Simulation summary

adsorbate-free Cu(111), N atom (bonded to 3 C and Al) of intact adsorbed AlH3(NMe3), areal coverage of 1.14 per square nanometer
functional: r2SCAN ΔSCF on r2SCAN+rVV10 geometries
remark: not checked against measurements; at best metastable, as a reacted form is lower
initial-state part of the N 1s shift (relative to N bonded to 3 C and Al in gaseous AlH3(NMe3), after adding the adsorbate-free surface's work function): 1.44 eV